Simulation summary

Calculations on a (100)-oriented orthorhombic ScCu14Al surface (space group Amm2) with r²SCAN (remark: on the ScCu7 side of (100), next to Cu and Sc) yield an energy of NH3's fragments side by side in r2SCAN of -1.55 eV.
Calculations on the (110) surface of BaCdO (space group P4/nmm) with r²SCAN (remark: on (110), N next to Ba, H to O) yield an energy of NH3's fragments side by side in r2SCAN of -0.26 eV.
With r²SCAN, we obtain for a (10-1)-oriented monoclinic UZr3C4 surface (space group P2/c) (remark: on (10−1), N next to U, H to C) an energy of NH3's fragments side by side in r2SCAN of -0.77 eV.
With r²SCAN, we obtain for the (11-21) surface of Li3La2As3 (space group P63/mcm) (remark: on (11−21), N next to La and Li, H to As) an energy of NH3's fragments side by side in r2SCAN of -0.52 eV.